* zinc-blende AsGa [F-43m], O_i, charge 0, atom: As with 1 O at 1.76 Å and 3 Ga at 2.43 to 2.45 Å, 1.8 Å from the defect: r²SCAN ΔSCF (remark: such values missed their lab check; one k-point can split like atoms by about 0.3 eV; r2SCAN's shift here is within 25% of that measured for like bonds) core-level As 3d binding-energy shift (relative to the perfect crystal) 0.61 eV, initial-state part of the As 3d shift (relative to the perfect crystal) 0.48 eV, final-state (screening) part of the As 3d shift (relative to the perfect crystal) 0.13 eV
* a free-standing (010) film of 6 cation layers cut from polar orthorhombic (Pca21) Hf0.5Zr0.5O2, polar axis c, Hf and Zr in alternate planes, with 1 × (O replaced by 2 Cl) on each face per 27 Å² cell: r²SCAN+rVV10 (remark: the same calculation in HSE06 missed its lab check; the k-mesh can miss a band edge) ionisation energy (from the bulk band edge, mean of both faces) 8.89 eV
* beryllium interstitial in amorphous Si3N4, charge q = +1, E_F − E_VBM = E_g/2, mean of the per-cell minimum-energy sites: r2SCAN (remark: not checked against measurements; a learned potential made the glass; the guest binds to a flaw of the glass in some cells; charge or spin leaves the guest in some cells) solution energy (against bulk Be) -0.28 eV, solution energy (against a free Be atom) -4.07 eV
* SiF3(ads) on NiSi2(111) with Si termination: rev-vdW-DF2 shortest bond from adsorbate Si to surface Si 2.33 Å, F-Si bond length within the adsorbate 1.60 Å
* Ruddlesden-Popper phase Sr5Ti4O13, (001) film at 0% biaxial strain, space group Ccce: LDA (remark: not checked against measurements) strain energy relative to the stress-free cell 0.0 meV per formula unit, mean in-plane stress (positive if tensile) 0.0 GPa
* O adsorbed on clean diamond C(100)-2×1 with unbuckled dimers, 1.0 atoms/nm², removal of one surface atom as C(g), 1.01 nm² supercell: RPBE//r²SCAN+rVV10 (remark: not checked against measurements; an upper bound; its electronic state is in doubt; r2SCAN+rVV10's magnetism here may be an artefact) removal energy (at the easiest site found, with any ligands taken from the surface) 6.88 eV
* single oxygen vacancy co-decorated with H and F near the amorphous Al2O3/amorphous InGaZnO4 heterointerface, depth in a-InGaZnO4 = 6.4 Å, relative to interface 1: HSE06 (remark: one site in one model; shallow levels aren't counted) stable charge across the gap of amorphous InGaZnO4 2 e
* bare amorphous Al2O3 surface, reaction MoOCl4 → MoOCl3* + Cl*, 1.11 nm² supercell, gas pressure 10 Pa: transition-state theory on HSE06-D3(BJ)//r²SCAN+rVV10 (remark: r2SCAN+rVV10 missed its lab check on sticking probabilities; one patch of a glass that a learned potential made) log10 of the reverse rate constant in s⁻¹ (250 °C) -6.5, log10 of the reaction probability per collision (250 °C) 0.0